Calculated properties

clean TiN(100) vs. amorphous Si₃N₄ (4.3 NH₂/nm², 4.3 NH/nm²), initial uptake of tricarbonyl(trimethylenemethane)ruthenium after the inhibitor thiophene (100 Pa; a layer with a one-molecule gap in each cell wherever it stays), under 10 Pa of precursor / transition-state theory on rev-vdW-DF2//r2SCAN+rVV10 (no better than guessing on published processes) (remark: this method missed its lab check on sticking probabilities; first steps on ideal surfaces, not a film's selectivity; one patch of a glass that a learned potential made; the limits are for a further step that takes 1 s or no time; the slab has a lower form; this approach missed its lab check on selectivity) / lower bound on log10 of the TiN(100):Si₃N₄ uptake-rate ratio at 150 °C 3.8 / lower bound on log10 of the TiN(100):Si₃N₄ uptake-rate ratio at 250 °C 0.6 / lower bound on log10 of the TiN(100):Si₃N₄ uptake-rate ratio at 350 °C -1.6 / upper bound on log10(r_TiN(100)/r_Si₃N₄) at 150 °C 13.7 / upper bound on log10(r_TiN(100)/r_Si₃N₄) at 250 °C 12.0 / upper bound on log10(r_TiN(100)/r_Si₃N₄) at 350 °C 9.7
hcp Ru (202̄1)[12̄10] symmetric tilt grain boundary containing Cu, X_Ru substitutional at the GB, distance to GB plane 2.2 Å, one X atom per 0.72 nm² / r2SCAN (remark: this method missed its lab check) / energy of the segregated solute minus that of the solute on a substitutional site in bulk Ru -0.31 eV
two-step thermal ALD of TiSi₂ (TiCl₄ → SiH₂I₂) on the Si-terminated (021) face of C49-TiSi₂ (axis convention a < c < b), doses: 10 Pa for 2 s then 100 Pa for 10 s, with 5 s purges / a mean-field microkinetic model on r2SCAN+rVV10//rev-vdW-DF2 (worse than guessing on published processes) (remark: this model missed its lab check; etching; that may be false, as this functional puts deposition too far uphill) / net Si gain per ALD cycle at a substrate temperature of 400 °C -0.84 atoms/nm² / net Ti gain per ALD cycle at a substrate temperature of 400 °C -0.42 atoms/nm²
amorphous In-Ga oxide (In:Ga = 1:2), O atom (neighbours Ga at 1.81 Å (which has 4 O), Ga at 1.91 Å (4 O), In at 2.14 Å (5 O); 2.56 Å from the defect) at an O vacancy holding one H (charge +1; as H on metal; the missing O was bonded to 1 In and 2 Ga; nearest metals Ga at 1.9 Å, Ga at 2.0 Å, In at 2.3 Å, In at 3.3 Å and Ga at 3.5 Å) / HSE06 ΔSCF on r2SCAN geometries (remark: not checked against measurements; a learned potential made the glass; without the cell's charged background, about 0.2 eV higher per unit of positive charge) / O 1s core-level shift (CLS) from the mean O binding energy in the pristine film 0.34 eV
Si(100)-(2×1):Cl with one Cl on each dimer atom, etch step (*Si)2(*SiCl)Si• + C2F6(g) → (*Si)2(*SiCl)SiF + CF3(CF2)(g) (the dangling bond taking F from C2F6), periodic surface cell, 1.18 nm² in area / HSE06-D3(BJ)//r2SCAN+rVV10 with a ωB97M-V cluster correction (remark: not checked against measurements) / pre-reaction adsorption energy, negative for a bound state -0.18 eV / reaction energy from the separated reactants to the separated products -0.36 eV / ΔE_rxn (separated reactants → adsorbed products, before desorption) -0.57 eV / energy of the desorbed gaseous product relative to its adsorbed state 0.21 eV
C out-diffusion at the Rh(110) surface, C areal density 1.6 nm⁻², from the energetically preferred site 2.15–4.3 Å below the surface to that in the top 2.15 Å / RPBE + harmonic transition-state theory on rescaled rev-vdW-DF2 geometries and vibrations / decadic logarithm of the 200 °C rate coefficient in s⁻¹ -2.9 / decadic logarithm of the 300 °C rate coefficient in s⁻¹ -0.1 / decadic logarithm of the 400 °C rate coefficient in s⁻¹ 1.8
gaseous SiMe2(nBu)⁻, singlet, anion of: butyldimethylsilicon / ωB97X-D3(BJ) / Hirshfeld partial charge on silicon -0.15 e / Hirshfeld group charge of each methyl ligand -0.26 e / Hirshfeld charge on the butyl ligand -0.32 e
HfCl₄ adsorbed on hydroxylated m-HfO₂(001), 7.6 bridging OH nm⁻², non-dissociative adsorption, θ = 0.95 nm⁻² / HSE06-D3//r2SCAN+rVV10 (remark: not checked against measurements; partly dissociated, with a bond stretched by over 18%) / adsorption energy (negative if bound) -3.06 eV
a-InZnO (In:Zn = 2:1), In atom (bonded to 6 O at 2.09 to 2.50 Å), sample 1, generated by quenching, no defect introduced / r2SCAN (remark: such values missed their lab check, which had only other elements; a learned potential made the glass) / ¹¹⁵In NQCC (C_Q) -259 MHz / quadrupolar asymmetry 0.88
the gas-phase dissociative ionization e⁻ + BF(NH2) → B(NH2) + F⁺ + 2 e⁻ / PBE0-D3(BJ)//ωB97X-D3(BJ) (remark: not checked against measurements) / reaction threshold energy from thermochemistry at 0 K 23.19 eV
rearranged variant of OH/a-InGaZnO₄ after 5.2 Br-for-OH substitutions per nm², periodic surface cell, 1.16 nm² in area / r2SCAN+rVV10 (remark: a rebuilt layer, which a real surface needn't reach; from a provisional projection; one patch of a glass that a learned potential made) / Br-Ga ICOHP (avg.), added Br attached to 1 Ga -6.92 eV / ⟨ICOBI⟩(Br–Ga), added Br, CN_Ga = 1 0.97
OH-terminated α-cristobalite SiO₂(101) bearing 4.9 single Si–OH groups per square nanometer, surface O atom (bonded to H and Si, and to Hf of the adsorbate; level with the adsorbate-free surface's top heavy atom) beside the adsorbed product of the step O-HfCl3* + glycol → O-HfCl2(OCH2CH2OH)* + HCl (earlier: HfCl4 binds at O-H and loses Cl as HCl), coverage = 0.61/nm2 / HSE06 ΔSCF on r2SCAN+rVV10 geometries (remark: its lab check passed, but had no case like this; the product may have lower forms) / E_B(O 1s) (adsorbate-free surface E_vac = 0, calibrated to one experimental line) 539.59 eV / O 1s CLS relative to the substrate component 1.64 eV